Calculated properties

According to r²SCAN+rVV10, C₁₀H₈CdCl₂I₂N₂ (#14) has an electron effective mass m* of 7.70 m₀.

At the HSE06 level, the sodium lithium lanthanum chloride NaLi₂LaCl₆ (#146) shows a calculated energy band gap of 6.52 eV.